Formula, Space group, Case, Theory, Remark, Result
cubic boron nitride (BN), No. 216, "hydrogen–oxygen complex (H_i–O_N), ground-state configuration in each charge state", DFT-HSE06, the pair may not be bound; not checked against measurements, "(2+/0) transition level above the valence band 2.46 eV; pressure coefficient of ε(+2/0) − EV -1 meV/GPa; shift per unit pressure of the (+2/0) trap depth measured from the conduction band edge, EC − ET 5 meV/GPa"
monoclinic indium gallium zinc oxide (InGaZnO4), No. 10, "substitutional lithium on the zinc site (Li_Zn), Ga and Zn ordered in rows, charge 0, spin 1/2, about C1 symmetry, nucleus: Ga with 5 O at 1.87 to 2.12 Å, 1.91 Å from the atom with the most spin", PBEsol on HSE06 geometries, "the sign means little, as η is near 1", ⁶⁹Ga quadrupole coupling constant -8.39 MHz
gaseous IrF6, -, -, r2SCAN-D4//PBE0-D3(BJ), -, ΔE(BS doublet − quartet) 44.0 kJ mol⁻¹
3-layer MoS2 with AbA BcB CbC stacking, -, "stacking written from the bottom layer up, anion sites capitalized", HSE06-D3(BJ) on r2SCAN+rVV10 geometries, not checked against measurements, "Δφ (electrostatic potential in vacuum, above minus below) -50.9 mV; vertical 2D polarization (up is positive) -0.451 pC/m"
"the aqueous conversion of [Cu(NO3)2(H2O)2]⁻ (tetrahedral, singlet, ligand bound by 2 O) to [Cu(NO3)2]⁻ (linear, singlet, ligand bound by 2 O)", -, "balanced by liquid water; ligand, in any protonation state: nitrate", PBE0-D3(BJ)/SMD//B3LYP-D4 with no outer waters, not checked against measurements, standard ΔG at 25 °C -13.1 kJ mol⁻¹
gas-phase dissociation MoCl3(OMe)⁺ → MoCl2(OMe)⁺ + Cl, -, -, ωB97M-V//ωB97X-D3(BJ), not checked against measurements, energy change on dissociation at 0 K 3.18 eV
"wurtzite AlN with B on 16.7% of the cation sites, with the dopants confined to every second basal plane", -, "stress-free, Al40B8N48 cell", r2SCAN+rVV10, the same calculation in HSE06 missed its lab check, calculated energy gap (counting any defect levels) 4.2 eV
gas-phase dissociative ionization e⁻ + iPrNH2 → CH3CH(CH2)NH2⁺ (rearranged) + H + 2 e⁻, -, parent molecule: isopropylamine, B2GP-PLYP-D3(BJ)//ωB97X-D3(BJ), this method's mean absolute error is over its lab check's limit, reaction threshold energy from thermochemistry at 0 K 8.96 eV
gaseous BH(OSiMe3), -, name: hydrido(trimethylsiloxo)boron, ωB97M-V//ωB97X-D3(BJ), not checked against measurements, "electron affinity (adiabatic, anion rearranged) 1.32 eV"
a-In–Ga–Zn–O with cation ratio In:Ga:Zn = 2:1:3, -, "O vacancy (charge +1; the missing O was bonded to 2 In, 1 Ga and 1 Zn; nearest metals In at 1.9 Å, Zn at 2.2 Å, Ga at 2.3 Å, In at 2.8 Å and Zn at 3.7 Å)", LAK on r2SCAN geometries, not checked against measurements; a learned potential made the glass; this form is never the stable one in HSE06, "standard deviation of the complete electron paramagnetic resonance line shape from hyperfine coupling to indium, gallium and hydrogen nuclei 271.2 mT; square root of the second central moment of the full EPR spectrum due to In, Ga and H hyperfine interactions without the nucleus contributing most 14.3 mT; spin participation ratio (as a fraction of a cell of about 160 atoms) 0.055"
unsupported (-101) nanosheet comprising 8 cationic layers of m-ZrO2 (P21/c), -, HF uptake: 1 per 35 Å² per face, r2SCAN+rVV10, not checked against measurements, "specific surface energy (mean of both faces, relative to the crystal and free HF at 0 K) 0.6 J m-2; formation energy relative to monoclinic P21/c bulk and gas-phase HF at 0 K 156.1 meV per cation; energy of adsorption on the initially bare film, per HF (negative when energetically favoured) -2.404 eV"
the third transition state in the aqueous cleavage of the Ge-H bond of GeH(GeH3)2-H (a cluster model of germanium) by OH⁻, -, "2 further explicit waters, etchant at 1 mol/L, associative path; at this point: H transfer", B3LYP-D4/C-PCM, -, r(Ge–H_leaving) 3.319 Å; magnitude of the imaginary vibrational frequency 1306 1/cm
bare MgO(100), -, "N atom (bonded to 2 C and Ti, and to Mg of the surface; N-C 1.46 Å, N-Ti 1.96 Å, N-surface Mg 2.36 Å) of intact adsorbed Ti(NMe2)4, coverage 0.71 per nm²", PBEsol ΔSCF on r2SCAN+rVV10 geometries, not checked against measurements, N 1s core-level shift (CLS) referenced to N bonded to 2 C and Ti in a free Ti(NMe2)4 molecule -0.05 eV
cyclo[CH2CH2CH2CH2CH]* + * → cyclo[CH2CH2CH2CHCH]* + H* over Mo(110), -, -, optB88-vdW//rev-vdW-DF2, not checked against measurements, "reaction energy E_rxn, non-interacting separate adsorbates -0.59 eV"
gas-phase dissociative ionization e⁻ + Zn(MeCp)2 → Zn(MeCp)⁺ + MeCp + 2 e⁻, -, -, B2GP-PLYP-D3(BJ)//ωB97X-D3(BJ), not checked against measurements, reaction threshold energy from thermochemistry at 0 K 9.97 eV
two-atom system of uncharged Ge and Rb in free space, -, "interaction energy as a fraction of the bare internuclear repulsion, lowest state identified", scalar-relativistic r2SCAN, not checked against measurements, screening function at an interatomic distance of 1.3 Å 0.00342; screening function at an interatomic distance of 1.4 Å 0.00252; screening function at an interatomic distance of 1.5 Å 0.00185; screening function at an interatomic distance of 1.6 Å 0.00136; screening function at an interatomic distance of 1.8 Å 0.000730; screening function at an interatomic distance of 2 Å 0.000378